Calculated properties

## tetragonal silicon disulfide [I4̄2d, #122], Si-site Au (Au_Si), 1 in 8
LDA results
net spin moment of the cell: 0.959 μB
largest spin moment on one atom: 0.108 μB

## rhombohedral Zn₃CdSTe₃ [R3m, #160]
r2SCAN results
volume: 28 Å³/atom

## tetragonal CoPt₂Al [P4/mmm, #123], Al-site Cd (Cd_Al), 1 in 8
PBEsol+DMFT results
largest lasting moment of a d shell in the paramagnet: 1.835 μB
largest instantaneous moment of a d shell: 1.966 μB

## monoclinic In₃GaSe₄ [Cm, #8], freestanding sheet, 1 layer
r²SCAN+D3(BJ) results
remark: doubtful
ionization energy: 6.1 eV